Calculations on O segregant at the Σ11 (113)[11̄0] STGB in fcc Ir (1 solute atom per 0.86 nm²) with DFT (PBEsol) (remark: the same calculation in r2SCAN missed its lab check) yield a min E_seg vs. substitutional solute in bulk Ir (E_seg < 0: segregation favored) of -0.71 eV.
Calculations on F at the Ir(111)/α-Al₂O₃(0001) coincidence interface with Al-terminated α-Al₂O₃ (0.77 nm² of interface per solute atom, surface cell ratio 3:1, relative rotation 30°, residual Al₂O₃ strain -1.1% / -1.1%) with DFT (r2SCAN) (remark: not checked against measurements; an idealized interface, with no sites tried inside the Al2O3; the cell's two interfaces act on each other across the thin layer) yield a min E_seg vs. substitutional solute in bulk Ir (E_seg < 0: segregation favored) of -2.19 eV.
With DFT (r2SCAN), we obtain for Al at the coincidence interface of Ir(111) with Ta-terminated WC-type TaN(0001) (substituting on the most open Ir site, one solute atom per 1.02 nm², matched at 16:13 surface cells, rotated by 13.9°, TaN strained by 2.7% and 2.7%) (remark: not checked against measurements; an idealized interface, with no sites tried inside the TaN) an E_seg relative to a substitutional site in bulk Ir (negative if bound) of 0.61 eV.
With DFT (r2SCAN), we obtain for interfacial S in the Ir(111)/Ti-TiN(111) coincidence interface (Ti-terminated TiN) (solute on the most compressed Ir site, one per 1.02 nm², 16:13 cell match, 13.9° rotation, TiN strain 0.8% and 0.8%) (remark: not checked against measurements; an idealized interface, with no sites tried inside the TiN) an E_seg relative to a substitutional site in bulk Ir (negative if bound) of -0.31 eV.
Calculations on Ru at the Ir(111)/α-quartz SiO₂(0001) coincidence interface with O-terminated SiO₂ (0.83 nm² of interface per solute atom, surface cell ratio 13:4, relative rotation 13.9°, residual SiO₂ strain -0.4% / -0.4%) with RPBE (remark: not checked against measurements; an idealized interface, with no sites tried inside the SiO2; the partner has distorted) yield a min E_seg vs. substitutional solute in bulk Ir (E_seg < 0: segregation favored) of -0.35 eV.
Calculations on Co at the Ir(111)/3C-SiC(111) coincidence interface with Si-terminated SiC (0.77 nm² of interface per solute atom, surface cell ratio 4:3, relative rotation 30°, residual SiC strain 1.9% / 1.9%) with DFT (PBEsol) (remark: not checked against measurements; an idealized interface, with no sites tried inside the SiC) yield a min E_seg vs. substitutional solute in bulk Ir (E_seg < 0: segregation favored) of -0.13 eV.
With r2SCAN+rVV10, we obtain for Th at the Ir(111)/bilayer graphene coincidence interface (substituting on the most compressed Ir site, one solute atom per 0.83 nm², matched at 13:16 surface cells, rotated by 13.9°, graphene strained by -0.5% and -0.5%) (remark: not checked against measurements; an idealized interface, with no sites tried inside the graphene) an E_seg relative to a substitutional site in bulk Ir (negative if bound) of -0.98 eV.
With DFT (r2SCAN), we obtain for Al at the coincidence interface of Ir(111) with bcc Ta(110) (substituting on the most compressed Ir site, one solute atom per 0.77 nm², matched at 6:5 surface cells, rotated by 19.5°, Ta strained by 0.8% and -1.3%) (remark: not checked against measurements; an idealized interface, with no sites tried inside the Ta) an E_seg relative to a substitutional site in bulk Ir (negative if bound) of -0.04 eV.